At the HSE level, rhombohedral GeSnTe5Zn3 (R3m, No. 160) shows a calculated energy band gap of 1.11 eV. At the r²SCAN+U level, orthorhombic OV (Cmcm, No. 63) (temperature: 300) (remark: without scattering by spins) shows a maximum directional κ_L at 300 K from the r2SCAN+U phonon Boltzmann transport equation of 40.77 W/(m·K), an average lattice thermal conductivity of the isotopically pure crystal at 300 K (BTE, r2SCAN+U) of 35.33 W/(m·K), a r2SCAN+U phonon thermal conductivity in the a direction at 300 K from Boltzmann transport theory of 40.77 W/(m·K), a κ_lat,b (300 K, BTE, r²SCAN+U) of 33.56 W/(m·K) and a lattice thermal conductivity along the c axis at 300 K (BTE, r2SCAN+U) of 31.58 W/(m·K). At the G₀W₀@r²SCAN level, tetragonal Cu4MgSb2 (P4/mmm, No. 123) shows a hot-electron lifetime at 2 eV (G0W0) of 11.9 fs, an inelastic mean free path (IMFP) of 2 eV electrons from G₀W₀ of 10.4 nm, an inelastic mean free path (IMFP) of 5 eV electrons from G₀W₀ of 3.2 nm, a G0W0 quasiparticle lifetime of holes 2 eV below the Fermi level of 12.0 fs and a G0W0 hole inelastic mean free path at 2 eV of 7.1 nm. According to r²SCAN, monoclinic As3Fe4Tb (C2/m, No. 12) has an E_f of -0.40 eV per atom. At the r²SCAN+U level, orthorhombic Ni2O8PdPtZn2 (P222_1, No. 17) (temperature: 300, grain: 50) shows a four-phonon contribution to the total scattering rate of heat-carrying phonons at 300 K (BTE, r2SCAN+U) of 3.9 %, a mean free path at which the normalized cumulative κ_ph reaches 0.5 at 300 K in r²SCAN+U BTE calculations of 255.5 nm and a ratio of polycrystalline (50 nm grains) to single-crystal lattice thermal conductivity at 300 K in r2SCAN+U of 22 %. At the r²SCAN, for the best-conducting or the mean polarisation level, monoclinic N2O9Ti7 (C2/m, No. 12) (wavelength: 555, thickness: 200) shows a lowest plasmon energy (best-conducting or mean polarization) of 2.00 eV. According to the Boltzmann equation for a metal (on r²SCAN's electron-phonon coupling, with PBEsol's spin-orbit correction), tetragonal Bi2CsZn2 (I4/mmm, No. 139) (spin-orbit: if heavy) has a phonon-limited electrical resistivity at 300 K (r2SCAN, including any spin-orbit correction) of 39.78 uOhm cm, an electrical resistivity due to phonon scattering at 300 K along the least resistive direction of 26.73 uOhm cm, a ratio of the largest to the smallest principal resistivity of 63.55, an electronic mean free path ℓ at T = 300 K from r²SCAN, with any spin–orbit coupling correction included of 7.8 nm, an electron Drude lifetime τ_D at T = 300 K from r2SCAN, with spin–orbit correction if any of 11.2 fs and a r2SCAN square-wire resistivity ρ (w = 8 nm, T = 300 K, any SOC correction included) of 37.3 uOhm cm. According to r²SCAN, orthorhombic BGe2Os3Sc3 (Pnma, No. 62) has a bulk modulus of 167 GPa. At the r²SCAN+rVV10 level, orthorhombic As2SiZn (Pna2_1, No. 33) shows a shear modulus of elasticity of 48 GPa and a Young's modulus of 119 GPa. According to r²SCAN+rVV10, monoclinic Na5RhSe8Ti2 (C2/m, No. 12) has an atomic volume of 21.1 Å³/atom. According to r²SCAN, orthorhombic GeMg (Cmcm, No. 63) has an atomic volume of 22.7 Å³/atom. At the r²SCAN+rVV10 level, TlCuS (P4/nmm) shows a bulk modulus of 37 GPa. According to r²SCAN+rVV10, the (10-11) face of trigonal Au3BrCs2 (P-3m1, No. 164) has a surface energy of 0.46 J m⁻². According to r²SCAN, tetragonal GaN6P3 (I-42d, No. 122) has a crystallographic density D_x of 3.84 g cm⁻³, a formation energy ΔE_cp relative to the most competing phases of -1 meV/atom and a cohesive energy of 4.65 eV per atom. According to r²SCAN, from the optical spectrum, orthorhombic Cs2K2O (Cmcm, No. 63) (wavelength: 633, thickness: 10) has a plasma frequency of the conduction electrons of 1.26 eV. According to r²SCAN, the (001) surface of Zr2CoCuGe2 (I-42d) (no spin) (remark: may be polar) has a surface energy of 2.03 J m⁻².